Computed values

Task: estimate the HSE06 result for trigonal vanadium(IV) selenide (VSe2) (No. 164) (remark: not the ground state).
Answer: calculated E_gap 0.00 eV

Q: What does HSE06@PBE give for tetragonal Mg1 O2 Sn1 (No. 99)?
A: The calculated E_gap is 2.24 eV.